tetragonal ordered Mg0.5Zn0.5O (P4/mmm, No. 123), +2.4% biaxial strain parallel to (110), zero out-of-plane strain by WC => E_strain 12.15 meV/atom, mean in-plane stress σ_∥ (positive = tensile) 7.884 GPa